Calculated properties

compound  space group  theory  result
SrPbGeO4  No. 19  r2SCAN  nearest neighbours (Ge–O) 1.74 Å; nearest neighbours (Pb–O) 2.25 Å; nearest neighbours (Sr–O) 2.47 Å
MgGa6Al2  C2/c  r2SCAN  mean Bader charge (Mg) 1.54 e; mean Bader charge (Ga) -0.58 e; mean Bader charge (Al) 0.97 e